{"compound": "tetragonal Hf2As (hafnium arsenide)", "space_group": "P4/nmm, no. 129", "method": "DFT (LDA)", "remark": "doubtful", "DOS within ~0.4 eV of E_F [states/eV per atom]": 0.531}
{"compound": "nickel", "experiment": "ordered moment 0.6 μB (fcc, for Ni, 0 K, neutron diffraction)", "method": "HISS", "DOS within ~0.4 eV of E_F [states/eV per atom]": 0.645, "spin polarization near E_F [%]": -78.50, "largest on-site spin moment [Bohr magnetons]": 0.965}
{"compound": "SiSTe", "space_group": "P21/c", "method": "HSE06+D3", "mean atomic volume [Å³ per atom]": 30.4}
{"compound": "AgCuInGaSe4", "space_group": "I-4", "system": "Pb substituting for Cu, 1 in 4", "method": "DFT-HSE06", "remark": "doubtful: it includes the strain energy of another functional's geometry", "substitution energy [eV]": 1.80}
{"compound": "Pb3CdSeTe3", "space_group": "Amm2", "system": "(010) surface, 13.2 Å film", "method": "DFT-r2SCAN", "remark": "doubtful: the cell's symmetry or starting geometry may have kept it from a lower structure", "EA [eV]": 4.46}
{"compound": "tetragonal SrRuPF(100) slab", "space_group": "P4/nmm, no. 129", "system": "t_film = 6.0 Å", "method": "DFT-PBEsol", "DOS within ~0.2 eV of E_F [states/eV per atom]": 0.485}
{"compound": "monoclinic Ti4Mo intermetallic", "space_group": "P21/m, no. 11", "system": "(001) surface, t_film = 8.0 Å", "method": "SevenNet-0 (machine-learned potential)", "remark": "doubtful", "surface energy γ [J/m^2]": 1.92}
{"compound": "InSbSe4", "space_group": "P2/m", "system": "S substituting for Se (next to 2 In, 1 Sb and 1 Se), 1 in 16", "method": "HSE06+D3(BJ)", "DOS within ~0.4 eV of E_F [states/eV per atom]": 0.406}
{"compound": "monoclinic YNiAl4 intermetallic", "space_group": "P21/m, no. 11", "system": "neutral Y vacancy, supercell size: 24 atoms", "method": "DFT-r2SCAN", "mean outward relaxation of the nearest neighbours around the defect [Å]": -0.046, "greatest distance moved by any host atom [Å]": 0.111}
{"compound": "monoclinic ordered GaSe0.75S0.25", "space_group": "C2/m, no. 12", "method": "MGGAC", "computed widest DOS gap near the Fermi level E_F [eV]": 1.997, "computed energy of the lowest unoccupied state relative to the highest occupied state [eV]": 1.997}
{"compound": "In3Ga2P2Sb3", "space_group": "R3m", "system": "(11-20) surface, 8.6 Å film", "method": "HISS+SOC", "computed minimum direct band gap [eV]": 1.649}
{"compound": "CaNi5In", "space_group": "C2/m", "system": "Ag substituting for Ni (6-fold site), 1 in 30", "method": "MACE-MPA-0 (machine-learned potential)", "substitution energy [eV]": 0.41}
{"compound": "monoclinic Ga4Al4N7P", "space_group": "Pm, no. 6", "system": "Si substitutional on Al (site 1 of 4), 1-in-8 replacement", "method": "DFT-PBEsol", "computed energy of the lowest unoccupied state relative to the highest occupied state [eV]": 0.000}
{"compound": "tetragonal Ta4Ru3Al intermetallic", "space_group": "P4/mmm, no. 123", "method": "HSEsol", "computed bandgap [eV]": 0.00}
{"compound": "orthorhombic ordered Hf0.75Ti0.25TaSi", "space_group": "Amm2, no. 38", "method": "PET-OMAD-S (machine-learned potential)", "mean atomic volume [Å³ per atom]": 17.2}
{"compound": "monoclinic ordered Sr0.5Ca1.5GeS4", "space_group": "C2, no. 5", "method": "PET-OMat-S (machine-learned potential)", "formation energy from the elements [eV atom⁻¹]": -1.37}
{"compound": "tetragonal GdTl9Te6 (gadolinium thallium telluride)", "space_group": "I4/m, no. 87", "system": "Hg substitutional on Tl (9-fold site), 1-in-18 replacement", "method": "HSE06+SOC", "computed widest DOS gap near the Fermi level E_F [eV]": 0.397, "total magnetic moment per cell [Bohr magnetons]": 12.98, "largest on-site spin moment [Bohr magnetons]": 6.851, "maximum absolute site-resolved orbital moment m_orb [Bohr magnetons]": 0.013}
{"compound": "trigonal Ru3CuAl2 intermetallic", "space_group": "P-3m1, no. 164", "system": "(10-10) surface, t_film = 14.5 Å", "method": "PET-OMat-S (machine-learned potential)", "surface energy γ [J/m^2]": 2.10}
{"compound": "SiTe2", "space_group": "P41212", "method": "PET-MAD-S 1.6+D3(BJ) (machine-learned potential)", "mean atomic volume [Å³ per atom]": 32.5}
{"compound": "orthorhombic ordered Ga0.75Al0.25P0.5As0.5", "space_group": "Amm2, no. 38", "method": "AK13", "computed widest DOS gap near the Fermi level E_F [eV]": 2.170, "computed energy of the lowest unoccupied state relative to the highest occupied state [eV]": 2.170}
{"compound": "YZrAs", "system": "(100) film, about 8 Å thick (on the ordered crystal's own axes)", "method": "HISS", "computed bandgap [eV]": 0.00}
{"compound": "YPt2Al", "space_group": "R-3m", "system": "(11-20) surface, 6.5 Å film", "method": "DFT-PBEsol", "surface energy γ [J/m^2]": 1.58}
{"compound": "cubic Ba3Pt4Sn4 intermetallic", "space_group": "I-43m, no. 217", "system": "Sb substitutional on Sn, 25% Sb doping", "method": "BEEF-vdW", "DOS within ~0.4 eV of E_F [states/eV per atom]": 0.574}
{"compound": "Cu2In3Ga3P4S4", "space_group": "I222", "method": "SOGGA11", "ΔH_mix relative to CuIn3P2S2 (P-4m2) and CuGa3P2S2 (P-4m2) [meV atom⁻¹]": 0.925}